Computed values

| crystal | space group | functional | theoretical band gap [eV] |
|---|---|---|---|
| hafnium tungsten nitride HfW2N2 | Immm, #71 | HISS+SOC | 0.0 |
| HfPtNiSi2 | I-4m2 | vdW-DF-C09 | 0.0 |